DFT results

r²SCAN on r²SCAN+rVV10 geometries run on a free-standing (101) film of 5 cation layers cut from tetragonal (P42/nmc) HfO2, indexed on a 3.6 × 3.6 × 5.2 Å cell, 1×2 cell, bare (remark: not checked against measurements; it may have no barrier to the lower form; only metastable) finished: surface energy γ (mean of both faces) = 1.3 J/m², ΔE vs. bulk monoclinic (P21/c) = 509.0 meV per cation, abs(E_vac(top face) − E_vac(bottom face)) = 0.01 eV
r²SCAN+rVV10 on rescaled PBEsol geometries run on MoSi2, (2 1 -1) surface, C11b structure, unreconstructed, vicinal to (110), lowest-energy edge termination in PBEsol at midway chemical potentials, whose least coordinated atom is Si with 5 neighbours, stoichiometric (remark: not checked against measurements) finished: surface energy γ = 2.7 J/m²
one-shot HSE06 on r²SCAN+rVV10 orbitals and geometries run on (100) slab in vacuum with 6 cation layers cleaved from bulk θ-Al₂O₃ (space group C2/m), Miller indices referred to a 11.8 × 2.9 × 5.6 Å cell, 2×1 surface cell, 2 HF adsorbed per 33 Å² cell on each surface (remark: not checked against measurements) finished: surface energy γ (mean of both faces, relative to the crystal and free HF at 0 K) = -0.4 J/m², energy relative to bulk corundum (α phase, R3̄c) and isolated HF at 0 K = -15.3 meV per cation, energy of the crystal that it was cut from relative to the bulk α (corundum, R-3c) phase = 45.1 meV per cation, adsorption energy per HF relative to the bare film (negative if favorable) = -1.049 eV
one-shot HSE06 on r²SCAN+rVV10 orbitals and geometries run on t-Hf₀.₅Zr₀.₅O₂ (110) slab in vacuum (P42/nmc, 6 cation layers), hkl relative to a 3.6 Å × 3.6 Å × 5.2 Å cell, alternating Hf and Zr cation planes, unpassivated (remark: not checked against measurements; it may have no barrier to the lower form; only metastable) finished: surface energy γ (mean of both faces) = 1.8 J/m², ΔE vs. bulk monoclinic (P21/c) = 620.5 meV per cation
one-shot HSE06 on r²SCAN+rVV10 orbitals and geometries run on free-standing TiO₂ in the rutile structure (P42/mnm, (110) slab, thickness = 4 cation layers), 2×1 supercell, 4 HF adsorbed on each surface per 38 Å² cell (remark: not checked against measurements) finished: surface energy γ (mean of both faces, relative to the crystal and free HF at 0 K) = -0.9 J/m², adsorption energy per HF relative to the bare film (negative if favorable) = -0.800 eV
LDA on rescaled PBEsol geometries run on NiAl (space group Pm-3m), (2 -1 1) surface, unreconstructed, vicinal to Al-ended (100), third lowest-energy edge termination in PBEsol at midway chemical potentials, whose least coordinated atom is Al with 4 neighbours, with 1 more Al atom per period than the crystal and its terraces would have (remark: not checked against measurements) finished: surface energy γ (chemical potentials midway between the pure elements' limits) = 2.9 J/m²
r²SCAN+rVV10 run on substrate-free ZrO₂ film with a thickness of 6 cation layers, cut parallel to the (100) plane of the polar Pca21 crystal, polar axis along c, 2 HCl adsorbed on each surface per 26 Å² cell (remark: not checked against measurements) finished: surface energy γ (mean of both faces, relative to the crystal and free HCl at 0 K) = -0.1 J/m², relative energy (references: bulk monoclinic P21/c and free HCl, 0 K) = 9.5 meV per cation, polymorph energy of the bulk from which the slab was cut, measured from the monoclinic (P21/c) bulk = 34.8 meV per cation, adsorption energy per HCl relative to the bare film (negative if favorable) = -1.494 eV
r²SCAN+rVV10 on rescaled PBEsol geometries run on Cu (space group Fm-3m), (110) surface, unreconstructed (remark: not checked against measurements) finished: surface energy γ = 2.1 J/m²; vs observed: Cu (Fm-3m): mean surface energy = 1.78 J/m²
optB88-vdW//rev-vdW-DF2 run on Ni2Al3 (space group P-3m1), (10-10) surface, outer planes as cut: AlNi/Al/AlNi/AlNi at depths of 0.0/1.2/2.3/3.5 Å, axes: 4.0 × 4.0 × 4.9 Å (remark: not checked against measurements) finished: surface energy γ = 2.2 J/m²
DFT (PBEsol) run on cubic RuAl (ruthenium aluminide) (space group No. 221), (3 1̄ 1) free surface, unreconstructed, vicinal to Al-ended (100), third lowest-energy edge termination in PBEsol at midway chemical potentials, whose least coordinated atom is Al with 7 neighbours, with 1 fewer Al atom per period than the crystal and its terraces would have (remark: not checked against measurements) finished: surface energy γ (chemical potentials midway between the pure elements' limits) = 2.5 J/m²